Computed values

Within LDA, CuAsN2 (I-42d) is found to have a crystal density of 6.393 g/cm3, a mean nearest-neighbor separation of 1.874 Å, a unit-cell parameter a of 4.513 Å, a c of 8.495 Å and an average of the 4 shortest interatomic distances from the As site of 1.826 Å.
Within GGA-PBE, SrMg2Bi2 (P-3m1, No. 164) is found to have a crystal density of 5.633 g/cm3, a mean nearest-neighbor separation of 3.064 Å, a unit-cell parameter a of 4.850 Å, a c of 8.021 Å and an average of the 4 shortest interatomic distances from the Bi site of 2.971 Å.
In3GaSb4 (Cm, No. 8) was studied in GGA-PBE, where its crystal density equals 5.368 g/cm3, its mean nearest-neighbor separation equals 2.786 Å, its unit-cell parameter a equals 17.12 Å, its b-axis lattice constant equals 4.609 Å, its c equals 7.975 Å and its lattice angle β of the conventional cell equals 117.7 deg.
Pb4S3Se (R-3m, No. 166) was studied in GGA-PBEsol, where its crystal density equals 7.915 g/cm3, its mean nearest-neighbor separation equals 2.965 Å, its unit-cell parameter a equals 4.208 Å, its c equals 41.21 Å and its average of the 6 shortest interatomic distances from the Pb site equals 2.975 Å.